DFT results

Formula, Case, Theory, Remark, Change in Gibbs energy on reaction at 25 °C [kJ mol⁻¹]
aqueous conversion of CH3C(O)OOH + SiF3(Ge(SiH3)3) into CH3COOH + SiF3(OGe(SiH3)3), "solutes in molecular (undissociated) form, 1 M in pure water, implicit solvation only", r²SCAN-D4/SMD//B3LYP-D4, checked against only a few measurements, -429.8